Crystal & System & Method & Backward pull on the Pt atom 236.06 fs into the trajectory [eV/Å] & Backward pull on the Pt atom 314.06 fs into the trajectory [eV/Å] \\
\hline
adsorbate-free Pt(110) & recoil ejection of Pt from the surface, E$_{recoil}$ = 6.973 eV, directed along the outward normal, on the topmost Pt (7 Pt–Pt bonds to the slab), A$_{cell}$ = 0.87 nm², T = 0 K, single run & r2SCAN molecular dynamics & 0.68 & 0.17 \\